First-principles data

r2SCAN+rVV10 gives stannite Cu₂CdSiTe₄ an energy above the hull (EAH) of 8 meV/atom, a cohesive energy (E_coh) of 3.26 eV/atom, a crystallographic density D_x of 5.86 g cm⁻³ and an E_form (SOC) of -0.196 eV/atom. Experiment gives it a density of 5.86 g/cm³ (stannite, 300 K, X-ray).

HSE06 hybrid DFT gives the IrSb₂(001) surface in P2₁/c (terminated by Sb over Sb and Ir, from the bulk band edges) an ionization potential (IP) of 4.78 eV.

r2SCAN meta-GGA gives the SnB₄S₇(010) surface in Pmn2₁ (terminated by Sn over B₂S₂) a change in distance of the outermost Sn atoms from the slab midplane on relaxation of -0.49 Å.

RPA+ on r2SCAN's orbitals gives aluminum-vacancy-assisted migration of aluminum-site magnesium in aluminium oxide (θ-phase, charge state -4) (remark: this method missed its lab check) a migration barrier along [0 1 0] of 2.71 eV.

r2SCAN+rVV10 predicts that the Y₅BiTe₅(001) surface in C2/m (terminated by a half layer of Te over YTe) has a work function φ of 3.86 eV.

r2SCAN meta-GGA gives the Ca₁₀Al₆Ge₉(11-20) surface in R-3m (terminated by Ca over Ge) a change in distance of the outermost Ca atoms from the slab midplane on relaxation of -0.44 Å.

r2SCAN+rVV10 gives the stannite-type Cu₂ZnSiTe₄(101) surface (terminated by a half layer of Zn over Te) a surface energy γ of 0.59 J/m².

r2SCAN meta-GGA gives the gallium(II) oxide(010) surface in Imm2 (terminated by Ga over 2 O) a surface energy γ of 1.32 J/m².